Calculated properties

When H-decorated O vacancy near the interface of amorphous SiO2 on amorphous InGaZnO4 (interface model 2) (2.3 Å deep in a-InGaZnO4, measured from interface 1) is calculated with HSE06 (remark: one site in one model; shallow levels aren't counted; the passivant doesn't stay bonded at the defect; a nearby site is lower; a lower state of another sort isn't counted; includes a wider rearrangement of the stack), the stable charge q between the valence and conduction band edges of a-InGaZnO4 is 3 e.